First-principles data

v2-sregTM run on TaTe5 [Cmcm], sheet, 2 layers (remark: doubtful) finished: WF = 4.16 eV
r2SCAN run on L12 Pt₃Sn(311) surface, 3.6 Å film finished: WF = 4.92 eV
HSE06 run on Ru2NiCuAl4 [I4mm], (100) surface, 8.0 Å film finished: WF = 4.96 eV
HSE06 run on BaPt₂In(101̄0) surface [P6₃/mmc], 12.0 Å film finished: WF = 3.38 eV
HSE06 run on calcium iridate (CaIrO₃), thin film exposing the (001) face, about 10 Å thick finished: WF = 4.92 eV
r2SCAN run on Ca₅RhPd₄(101) surface [P4/mmm], 10.3 Å film finished: WF = 2.80 eV
HSE06 run on V₃W₃Mo₂(010) surface [Immm], 8.7 Å film finished: WF = 4.78 eV
HSE12s run on Ag3Cu2Al3 [R3m], (11-20) surface, 7.1 Å film finished: WF = 4.04 eV
PBEsol run on TiAg₂Al(110) surface [P4/mmm], 6.3 Å film finished: WF = 4.41 eV
BEEF-vdW run on Sc₃RuRh₂Ga₃(101̄0) surface [P6̄2m], 6.3 Å film finished: WF = 3.92 eV
r²SCAN+rVV10 run on SrNiIn₄(110) surface [Cmcm], 4.3 Å film finished: WF = 3.69 eV
PBEsol run on Ca2Pd2In3 [C2/m], (001) surface, 13.6 Å film finished: WF = 3.93 eV
AM05 run on Pt3Cu [R-3m], (11-20) surface, 5.4 Å film finished: WF = 5.18 eV
HSE06 run on Mg₃Au₂In(101) surface [P4/mmm], 9.5 Å film finished: WF = 3.84 eV
TM run on HfPd₃(0001) surface [R3̄m], 11.5 Å film finished: WF = 4.96 eV
rev-vdW-DF2 run on Ti3InS6 [R-3], (11-20) surface, 8.7 Å film finished: WF = 5.12 eV
HSE06 run on Hf₃MoRu₂(110) surface [P4/mmm], 4.5 Å film finished: WF = 3.86 eV
PBEsol run on Mn₂Fe₃Pd₃Ni₂(110) surface [P4mm], 7.6 Å film (remark: not the ground state) finished: WF = 4.61 eV
r2SCAN run on Mg3Ir2PtIn3 [P-62m], (10-10) surface, 13.2 Å film finished: WF = 4.10 eV
r2SCAN run on ThCr2Si2-type BaRu₂As₂(101) surface [I4/mmm], 7.8 Å film finished: WF = 4.15 eV
r2SCAN run on Pt₄AuCu(110) surface [P4/mmm], 7.8 Å film finished: WF = 5.49 eV
PBEsol run on Ca3Mg2In3 [Immm], (100) surface, 11.7 Å film finished: WF = 3.54 eV
PBEsol run on Mn₃Ge(311) surface [Pm3̄m], 5.4 Å film (remark: doubtful) finished: WF = 4.25 eV
PBEsol run on ordered MnP₀.₅As₀.₅(100) surface [Pmn2₁], 9.7 Å film finished: WF = 4.65 eV